Computed values

According to r2SCAN, HoFeC (#131) (remark: 4f levels left out) has a theoretical band gap of 0.00 eV.
At the r2SCAN+rVV10 level, Sc3Ni5Cu7Cd3 (#156) shows a bulk modulus of 144 GPa.